Q: What does DFT (PBE) give for ScInN2 [C2/m] (+1.6% biaxial strain in the (001) plane)?
A: The longest center-to-vertex distance in the Sc coordination polyhedron is 2.338 angstrom and the (001) out-of-plane strain is -1.229 %.

Task: estimate the DFT (r2SCAN) result for Ba2GaVO6 [Fm-3m].
Answer: total magnetic moment per atom 0.00 Bohr magnetons per atom